{"compound": "2×1-reconstructed Si(100) with both atoms of each dimer terminated by one Cl apiece", "system": "reaction Cl* + PH2(tBu) → PH(tBu)* + HCl (PH2(tBu) = (tert-butyl)phosphine), 1.18 nm² cell", "method": "optB88-vdW//r2SCAN+rVV10", "remark": "r2SCAN+rVV10 missed its lab check on barriers; a higher saddle may lie on the way; the saddle may be that of another motion", "barrier height measured from the adsorbed state [eV]": 1.12, "ΔE_TS (vs. separated reactants) [eV]": 0.73}
{"compound": "Ge(100) 2×1 with both atoms of every dimer bearing one Cl", "system": "etch step (*Ge)GeCl3 + H(g) → *Ge• + GeHCl3(g) (H• breaking the last Ge-Ge back bond; once the site has reacted with 2 Cl2), 1.28 nm² cell", "method": "HSE06-D3(BJ)//r2SCAN+rVV10 with a CCSD(T) cluster correction", "remark": "this method missed its lab check on barriers; includes the strain of a crowded layer; semilocal DFT tends to lower or remove radicals' barriers", "barrier height measured from the adsorbed state [eV]": 0.46, "apparent activation barrier relative to the separated reactants [eV]": 0.44}
{"compound": "hydroxylated (-111) surface of monoclinic ZrO₂, bearing 4.5 bridging OH groups per square nanometre", "system": "reaction O-H* + O-HfCl3* → (O)2HfCl2* + HCl (later ligand exchange; following O-H* + HfCl4 → O-HfCl3* + HCl; the grafted Hf is bonded to two O and one OH of the surface), 1.33 nm² cell", "method": "RPBE//r2SCAN+rVV10", "remark": "r2SCAN+rVV10 missed its lab check on barriers; the saddle may be that of another motion", "forward activation energy [eV]": 1.53, "reverse reaction barrier relative to the adsorbed product state [eV]": 0.16, "effective energy barrier including the desorption step (largest climb from any state to any later state) [eV]": 1.65}
{"compound": "amorphous Si3N4 with 4.3 NH2 and 4.3 NH per nm²", "system": "reaction C5H9O2* + H* → tBuCOOH at a full inhibitor layer of pivalic acid (bound by tBuCOOH + NH2* → C5H9O2* + NH3; 3.4 per nm²), 1.16 nm² cell", "method": "ωB97M-V//r2SCAN+rVV10", "remark": "r2SCAN+rVV10 missed its lab check on layers' densities and losses; a higher saddle may lie on the way; its edge-sharing tetrahedra may be unusually reactive; one patch of a glass that a learned potential made; the slab has a lower form", "barrier height [eV]": 3.16}
{"compound": "clean W(110)", "system": "reaction BuSH → C4H9* + S* + H* (in which further bonds part too; BuSH = butanethiol), 1.13 nm² cell", "method": "optB88-vdW//r2SCAN+rVV10", "remark": "r2SCAN+rVV10 missed its lab check on barriers; a lower path may exist", "barrier height measured from the adsorbed state [eV]": 0.89, "ΔE_TS (vs. separated reactants) [eV]": -0.94}
{"compound": "bare Si₀.₅Ge₀.₅(100) in the p(2×2) buckled-dimer reconstruction", "system": "reaction SiHCl3 → SiHCl2* + Cl*, 1.22 nm² cell", "method": "optB88-vdW//r2SCAN+rVV10", "remark": "r2SCAN+rVV10 missed its lab check on barriers; a lower path may exist; one random arrangement of the alloy", "barrier height measured from the adsorbed state [eV]": 0.40, "ΔE_TS (vs. separated reactants) [eV]": -0.11}
{"compound": "a-SiO₂ with a Si-CH₃ coverage of 4.1 nm⁻²", "system": "reaction HfCl4 → HfCl3* + Cl*, 1.45 nm² cell", "method": "HSE06-D3(BJ)//r2SCAN+rVV10", "remark": "r2SCAN+rVV10 missed its lab check on barriers; an unconfirmed saddle; may include the release of crowding strain; one patch of a glass that a learned potential made; the slab may have a lower form", "barrier height measured from the adsorbed state [eV]": 1.93, "ΔE_TS (vs. separated reactants) [eV]": 0.88}
{"compound": "amorphous phase of Al₃O₃N", "system": "reaction Al-N + H2O → Al-OH + H-N of one molecule with one Al-N bond, at one 1.82 Å bond picked as typical, with the attacked Al bonded to 2 O and 2 N, and the leaving N to 4 Al at angles of 106°, 115° and 127° to the bond", "method": "rev-vdW-DF2 on r2SCAN+rVV10 geometries", "remark": "barely checked against measurements; a learned potential made the glass; other bonds change too; probably about 0.2 eV too low, to judge by coupled cluster on molecules; the search is unsure in glasses with a metal; includes the molecule's move from another atom, where it may react more easily; the attacked bond doesn't fully break", "E_TS − E(lowest state of the molecule beside the bond) [eV]": 1.46}